DFT results

[ωB97M-V/SMD//B3LYP-D4] second reaction intermediate (IM2) in the aqueous-phase Si–O scission of the SiO2 model cluster Si(OH)F2-OSiH3 by H3PO4, no further explicit waters, etchant at 1 mol/L, associative path; at this point: adduct: Si-O Wiberg bond order (bond to the leaving group) = 0.38, net atomic charge of the silicon centre from intrinsic atomic orbitals = 2.00 e, net atomic charge of the leaving O from IAO population analysis = -0.84 e